Simulation summary

When Al4B3P3As4 (space group R3m) (uniaxial ε_[0001] = +1.5%, ε_⊥ = 0) is calculated with PBEsol, the E(ε) − E(0) is 2.841 meV atom⁻¹ and the axial stress under uniaxial loading (tensile positive) is 3.394 GPa.

When Sb2Sc2Se3Te3 (space group R3m) (-1.5% biaxial strain in the (0001) plane, other dimensions held) is calculated with HSE06+D3, the calculated electronic band gap is 0.66 eV.

When NbSnPtS6 (space group P3m1) is calculated with rev-vdW-DF2, the average volume per atom is 20.4 Å³ per atom.

We ran WC on LaCuSb2O7Cl (space group P4/mmm) (at 12 GPa) and found that its total magnetic moment per atom is 0.05 μB per atom.